cubic perovskite cesium cadmium fluoride (-2% isotropic strain within the (001) plane) was studied in DFT (PBEsol), where its theoretical density equals 5.815 g/cc, its avg. NN distance r_NN equals 2.381 Å, its minimum first-shell distance around Cs equals 3.089 Å, its longest Cs bond length in the first coordination shell equals 3.145 Å and its relative change in the (001) interplanar spacing equals 1.509 %. Measurements on unstrained CsCdF3 (perovskite (cubic), Pm-3m) find a density of 5.639 g/cm³ (298 K, X-ray).